Calculated properties

r2SCAN predicts that AlAc3O6 (Cmc21) has an electron band mass of 0.41 mₑ. r2SCAN+rVV10 predicts that PtY5Te4 (C2/m) has a net spin moment of 0.05 μB per atom. rev-vdW-DF2 predicts that Hf2B2Bi (P-6m2) has a heat of formation of -0.56 eV atom⁻¹. r2SCAN+rVV10 gives AuNa2Sb (Cmcm) a mean effective mass m* of the heavier charge carrier of 0.34 mₑ and a contrast in directionality between electrons and holes of 1.1.